With r2SCAN molecular dynamics, we obtain for the Sb PKA in antimony telluride (Sb$_2$Te$_3$) (tetradymite structure, bonded to 6 Te, 140-atom cell at 0 K, at r2SCAN+rVV10's lattice) (remark: not checked against measurements; an atom ends near the limit at which its site counts as vacant) a lowest TDE for a Frenkel defect, not necessarily of the recoiling atom, of 12 directions sampled of 4.19 eV.